{"formula": "LaCo2Zn2", "sg": "I4/mmm", "xc": "MACE-MPA-0 (machine-learned potential)", "bulk elastic modulus [GPa]": 86}
{"formula": "Nb5Mo4Co", "sg": "P4/mmm", "xc": "SevenNet-l3i5 (machine-learned potential)", "bulk elastic modulus [GPa]": 217}